Calculated properties

Compound, Case, Theory, Remark, Result
a-InGaZnO4 at a low density of 4.75 g/cm³, "Ga atom (neighbours O at 1.84, 1.85 and 1.86 Å; H at 1.54 Å; nearest metal Zn at 2.75 Å; 1.54 Å from the defect) at an O vacancy holding one H (charge -1; as H on metal; the missing O was bonded to 1 In, 1 Ga and 1 Zn; nearest metals In at 1.7 Å, Zn at 1.8 Å, Ga at 2.3 Å, In at 3.7 Å and In at 4.2 Å)", r2SCAN meta-GGA, "such values missed their lab check; a learned potential made the glass; metals trap two of the electrons, and in HSE06 such forms are almost never as stable as charge +1", quadrupole coupling C_Q of ⁷¹Ga -24.0 MHz; field-gradient asymmetry η 0.62
rearranged form of amorphous SiO2 with F, "one impact of a neutral 25 eV Ar atom, incident along the normal, on a line that passes 0.56 Å from F 1.4 Å below the top and 0.92 Å from Si 2.3 Å below the top, slab at 0 K", RPBE on r²SCAN geometries, "not checked against measurements; one trajectory, not a mean; a learned potential made the glass", "lasting energy change (of the relaxed slab and whatever left it, at rest, over the untouched slab and the free projectile) 3.48 eV"